Q: What does Boltzmann equation in PET-MAD, on a structure that the potential relaxed and DFT didn't give for AlBe₃₀CuTe₃₂ (P4̄3m, #215) (temperature: 300)?
A: The share of the heat-carrying phonons' scattering that is by four-phonon collisions at 300 K by the Boltzmann equation in a learned potential is 7.7 %, the free path beyond which half of the heat is carried at 300 K by the Boltzmann equation in a learned potential is 260.7 nm, the lattice thermal conductivity along a at 300 K by the Boltzmann equation in a learned potential is 26.34 W/(m K), the lattice thermal conductivity along b at 300 K by the Boltzmann equation in a learned potential is 26.34 W/(m K) and the lattice thermal conductivity along c at 300 K by the Boltzmann equation in a learned potential is 26.34 W/(m K).

Task: estimate the Boltzmann equation in PET-OMat, on a structure that the potential relaxed and DFT didn't result for Mn₄CoO₅ (P4₁, #76) (temperature: 300).
Answer: share of the heat-carrying phonons' scattering that is by four-phonon collisions at 300 K by the Boltzmann equation in a learned potential 7.6 %, free path beyond which half of the heat is carried at 300 K by the Boltzmann equation in a learned potential 76.7 nm, lattice thermal conductivity along a at 300 K by the Boltzmann equation in a learned potential 10.00 W/(m K), lattice thermal conductivity along b at 300 K by the Boltzmann equation in a learned potential 10.00 W/(m K) and lattice thermal conductivity along c at 300 K by the Boltzmann equation in a learned potential 11.29 W/(m K)